{"formula": "Sr4AcAsSe4", "sg": "I4/mmm", "case": "(001) surface", "xc": "r²SCAN+rVV10", "IP [eV]": 3.45}
{"formula": "germanium(IV) sulfide (GeS2)", "sg": "P4_2/nmc, No. 137", "xc": "hybrid DFT (HSE06)", "calculated smallest valence-to-conduction band separation at the same k-point [eV]": 2.44, "calculated band gap including spin-orbit coupling [eV]": 2.26, "measured": "GeS2 (phase not stated): band gap = 3.4 eV"}